Calculated properties

triclinic SnGe2Te2Se in #1 | GGA-PBEsol | formation energy referenced to the Cm phases of SnGe2Te3 and SnGe2Se3 8.644 meV/atom
triclinic Sn2Ge4TeSe5 in #1 | r²SCAN (remark: doubtful: it includes the strain energy of another functional's geometry) | formation energy referenced to the Cm phases of SnGe2Te3 and SnGe2Se3 2.648 meV/atom